Task: estimate the PBE result for a sheet of SrBrI.
Answer: conduction-band effective mass 0.68 m_0